EAM (force field) predicts that the (110) AlAuTa2 surface in P4mm (d_slab = 6.0 Å) has a γ_surf of 1.37 J m-2.